gaseous GeH2(vinyl), name: dihydrido(vinyl)germanium / CCSD(T)//ωB97X-D3(BJ) (remark: not checked against measurements) / vertical IP: 7.89 eV / adiabatic IE: 7.17 eV / EA_v: 0.98 eV / adiabatic electron affinity (EA_a): 1.58 eV / anion vertical electron detachment energy (VEDE): 2.12 eV
gaseous Sn(GeH3)Cl3, name: trichloro(germyl)tin / r2SCAN-D4//ωB97X-D3(BJ) (remark: not checked against measurements) / vertical IP: 10.12 eV / adiabatic IE: 9.61 eV / EA_v: 0.75 eV / adiabatic electron affinity (EA_a): 2.01 eV / anion vertical electron detachment energy (VEDE): 3.35 eV